Calculated properties

We ran r2SCAN on Ca2Ni6GeC [R-3m] and found that its average volume per atom is 13.9 Å3/atom.
We ran r2SCAN on Ca4Cu5P6 [Cmcm] and found that its Cu 3d orbital occupancy per atom is 9.7, its copper 3d band centre (filled states only, Fermi level at zero) is -3.10 eV, its P 3p orbital occupancy per atom is 4.4 and its phosphorus 3p band centre (filled states only, Fermi level at zero) is -3.08 eV.
When Cu2TeS3 [Cc] is calculated with r2SCAN, the second-order elastic constant C11 is 103 GPa, the second-order elastic constant C12 is 42.0 GPa, the second-order elastic constant C13 is 26.7 GPa, the second-order elastic constant C22 is 103 GPa, the second-order elastic constant C23 is 32.9 GPa and the second-order elastic constant C33 is 90.7 GPa.
We ran r2SCAN on the Zr-Pd-Zn-In compound ZrPdZnIn [F-43m] and found that its λ at the reflectance dip is 400 nm and its reflectivity at the dip is 41 %.
When Ca7H12Br2 [P-6] is calculated with r2SCAN, the CBM effective mass is 3.40 m_0.
We ran r2SCAN on the Ba-Cu-Sn compound Ba3Cu2Sn7 [Cmmm] and found that its average Bader volume of Ba is 27.1 Å^3, its average Bader volume of Cu is 18.7 Å^3 and its average Bader volume of Sn is 31.9 Å^3.
We ran r2SCAN on the Co-Ni compound CoNi [C2/m] and found that its saturation magnetization is 1.42 T and its spin polarization at the Fermi level is -69 %. Experimentally, Co0.5Ni0.5 (alloy, Fm-3m) has a saturation moment per atom of 1.14 μB.
We ran r2SCAN on Hf2ON2 [P1] and found that its DOS effective mass md* of the conduction band is 0.71 m_0, its Nc at 300 K is 1.5e+19 cm⁻³, its energy offset of the second conduction band from the first is 0.52 eV, its hole mass is 2.0 m_0, its m*_DOS,h is 3.6 m_0 and its effective density of states in the valence band at 300 K is 1.7e+20 cm⁻³.